{"compound": "tetragonal MgGa₂Se₄", "space_group": "P-42m, tetragonal", "method": "r²SCAN+D3(BJ)", "formation energy per atom [eV per atom]": -0.92}
{"compound": "orthorhombic Sc₂HfTe₄", "space_group": "Cmmm, orthorhombic", "method": "vdW-DF2", "formation energy per atom [eV per atom]": -0.98}
{"compound": "hexagonal ScSe", "space_group": "P6₃/mmc, hexagonal", "system": "at the lattice parameters of ScTe", "method": "OFR2", "calculated band gap Eg [eV]": 0.00}
{"compound": "trigonal MgHgZnSe₃", "space_group": "P3m1, trigonal", "system": "-3% equibiaxial strain in (11-20)", "method": "HSE", "lowest q = 0 optical phonon frequency ν_opt (minus sign if imaginary) [cm^-1]": 28.49}